DFT (LDA) predicts that a free-standing 2D crystal of trigonal antimony(III) iodide (2-layer-thick film) has a CBM depth below vacuum of 4.20 eV. DFT-PBE predicts that the (11-20) surface of SnSi3C4 in R3m (6.4 Å film) has a CBM depth below vacuum of 4.69 eV. revTPSS gives ordered AlP0.25As0.5Sb0.25(11-20) surface in R3m (film thickness 4.1 Å) a CBM depth below vacuum of 3.68 eV. DFT-PBE gives a free-standing 2D crystal of HfSnS4 in C2/m (2-layer-thick film) a CBM depth below vacuum of 6.31 eV. DFT-PBE gives ordered NaCl0.2Br0.8(1 0 0) surface in I4/mmm (film thickness 8.4 Å) a CBM depth below vacuum of 2.37 eV. PBE+D3(BJ) predicts that a free-standing 2D crystal of ordered Hf0.5Zr0.5S2 in C2/m (2-layer-thick film) has a CBM depth below vacuum of 5.31 eV. HSE06@PBE gives the (100) surface of LaSi2NbO8 in I-4m2 (3.4 Å film) a CBM depth below vacuum of 4.44 eV. HSE06@PBE predicts that β-trisilicon tetranitride(0001) surface (film thickness 5.8 Å) has a CBM depth below vacuum of 3.35 eV. When Si3N4 (amorphous) is measured, the electron affinity is 2.1 eV.